DFT results

We ran r²SCAN on Cu₆IrO₈ (Immm) and found that its bulk modulus is 131 GPa. When Ga₃AlO₆ (I4₁/amd) is calculated with HSE, the formation energy is -2.19 eV per atom. We ran r²SCAN on CoGeTe (Pc) and found that its mass density is 7.92 g/cm³, its cohesive energy is 3.67 eV per atom and its electronic DOS g(E_F) is 0.035 per eV per atom. We ran r²SCAN on Rb₂NaYH₆ (Fm3̄m) and found that its formation energy is -0.37 eV per atom.